First-principles data

PBE run on Li2GaAlO4 (C2/m), (010) surface, 5.7 Å film (remark: doubtful: it includes the strain energy of another functional's geometry) finished: surface energy = 1.6 J/m2
r2SCAN run on Ti₄IrNi₃Si₄ (Pm) finished: density of states within about 0.4 eV of the Fermi level = 0.567 states/eV per atom
PBE run on Ni₂O₃(0001) surface (R3̄c), film thickness 6.6 Å finished: magnetic moment = 0.4 μB/atom
LDA run on SnBi (I-4m2), (100) surface, 18.6 Å film finished: surface energy = 0.4 J/m2
PBEsol run on TaNb2Al9 (Immm), (001) surface, 17.2 Å film finished: surface energy = 2.1 J/m2
LDA run on Ge₂RhVTe₆ (R3) finished: magnetic moment = 0.2 μB/atom
PBEsol run on Hf₂Ti₃C₅ (R3̄m), substitutional W on the Ti site (WTi) (site 2 of 2), dopant: W, 16.7% finished: density of states within about 0.4 eV of the Fermi level = 0.209 states/eV per atom
PBEsol run on TiTaC₂(101̄0) surface (R3̄m), film thickness 5.4 Å finished: work function = 4.3 eV